First-principles data

BaAg₂TeSe₄ (space group No. 23) | HSE06 | calculated minimum direct energy gap: 0.25 eV | calculated band gap with SOC: 0.24 eV | calculated direct band gap with SOC: 0.24 eV
Be₃Mn₄Si₃O₁₂S (space group No. 218) | HSE06 | calculated minimum direct energy gap: 4.77 eV
Bi3TiO7 (space group C2221) | HSE06 | calculated minimum direct energy gap: 0.22 eV
Li₂PbThTe₄ (space group No. 10) | r²SCAN+rVV10 | calculated minimum direct energy gap: 1.35 eV | calculated band gap with SOC: 1.01 eV
Cs2Li2PaSe4 (space group C2/m) | HSE06 | calculated minimum direct energy gap: 2.22 eV
Rb₃AuS₂ (space group No. 167) | HSE06 | calculated minimum direct energy gap: 3.32 eV | calculated band gap with SOC: 3.23 eV | calculated direct band gap with SOC: 3.23 eV
BaGdCuSeS₂ (space group No. 63) | HSE06 | calculated minimum direct energy gap: 2.17 eV
Li₂SmTmSe₄ (space group No. 10) | r2SCAN (remark: 4f levels left out) | calculated minimum direct energy gap: 1.90 eV
AlSb (space group F-43m) | GW (G₀W₀@r²SCAN) | calculated minimum direct energy gap: 2.52 eV | renormalisation factor Z at the valence-band maximum: 0.78 | Z_CBM: 0.79 | calculated band gap with SOC: 1.78 eV | calculated direct band gap with SOC: 2.32 eV; vs experiment: smallest direct gap 2.22 eV (300 K), band gap 1.65 eV (300 K)
RbBiBeS₃ (space group No. 11) | r²SCAN+rVV10 | calculated minimum direct energy gap: 2.47 eV | calculated band gap with SOC: 1.67 eV
SrMgZn₂F₈ (space group No. 65) | HSE06 | calculated minimum direct energy gap: 7.36 eV | calculated band gap with SOC: 7.27 eV
LiFeF₆ (space group No. 102) | HSE06 | calculated minimum direct energy gap: 3.87 eV
SrHg₂O₂Cl₂ (space group No. 14) | r2SCAN | calculated minimum direct energy gap: 2.22 eV | calculated band gap with SOC: 2.15 eV
In2GaCrCl6 (space group R-3) | r²SCAN+U+rVV10 | calculated minimum direct energy gap: 1.72 eV
KZn₄Sb₃O₁₂ (space group No. 146) | HSE06 | calculated minimum direct energy gap: 3.89 eV | calculated band gap with SOC: 3.70 eV | calculated direct band gap with SOC: 3.89 eV
Ba5HfN4F2 (space group Amm2) | HSE06 | calculated minimum direct energy gap: 1.78 eV | calculated band gap with SOC: 1.74 eV | calculated direct band gap with SOC: 1.76 eV
C₁₄H₁₈MgO₆ (space group No. 14) | HSE06 | calculated minimum direct energy gap: 4.32 eV | calculated band gap with SOC: 4.32 eV
Ta2NbO7F (space group Cmmm) | HSE06 | calculated minimum direct energy gap: 3.86 eV | calculated band gap with SOC: 3.21 eV | calculated direct band gap with SOC: 3.85 eV
Rb₄CdV₅O₁₅Cl (space group No. 75) | HSE06 | calculated minimum direct energy gap: 3.63 eV | calculated band gap with SOC: 3.60 eV
NiGeF₆ (space group No. 163) | HSE06 | calculated minimum direct energy gap: 6.36 eV
Ba3Bi2TeO9 (space group P-3c1) | HSE06 | calculated minimum direct energy gap: 3.26 eV | calculated band gap with SOC: 2.22 eV | calculated direct band gap with SOC: 2.38 eV
Li₃MnTi₂Se₆ (space group No. 2) | HSE06 | calculated minimum direct energy gap: 1.25 eV
AgMoCl₆ (space group No. 148) | HSE06 | calculated minimum direct energy gap: 0.82 eV
ZnPtTaO6 (space group P42nm) | HSE06 | calculated minimum direct energy gap: 0.15 eV